Calculated properties

In<sub>5</sub>P<sub>4</sub>Sb in Cm, no. 8 was studied in N12, where its formation energy equals -0.13 eV/atom.

Cu<sub>3</sub>Cd in Pm-3m, no. 221 was studied in RPA@r2SCAN, where its formation energy equals 0.01 eV/atom.

InGaSb<sub>2</sub>P<sub>4</sub> in Amm2, no. 38 was studied in r2SCAN, where its formation energy equals 0.03 eV/atom.

Within LDA, B<sub>2</sub>PN in R3m, no. 160 is found to have a formation energy of -0.43 eV/atom.

Within LDA, Sn<sub>3</sub>Si<sub>7</sub> in Imm2, no. 44 is found to have a formation energy of 0.13 eV/atom.

CuCdInS<sub>3</sub> in Cm, no. 8 was studied in PBEsol, where its formation energy equals -0.53 eV/atom.

Within PBEsol, BaSbO<sub>3</sub> in R3, no. 146 is found to have a formation energy of -2.00 eV/atom.

Mg<sub>3</sub>Zn<sub>3</sub>Se<sub>5</sub>Te in P3m1, no. 156 was studied in r2SCAN, where its formation energy equals -1.09 eV/atom.